DFT results

[transition-state theory on r²SCAN+rVV10] methyl-functionalized amorphous SiO2 (model of SiOCH) with 2.8 Si-CH3/nm² and 1.4 OH/nm², reaction O-H* + Hf(MeCp)2Me2 → O-Hf(MeCp)Me2* + MeCpH (Hf(MeCp)2Me2 = dimethylbis(methylcyclopentadienyl)hafnium), 1.45 nm² supercell, gas pressure 10 Pa (remark: this method missed its lab check on sticking probabilities; one patch of a glass that a learned potential made; the slab may have a lower form; with estimated vibrations): log10 of the prefactor of the reaction from the adsorbed state in s⁻¹ (250 °C) = 11.2, log10 of the rate constant of the reaction from the adsorbed state in s⁻¹ (250 °C) = -0.4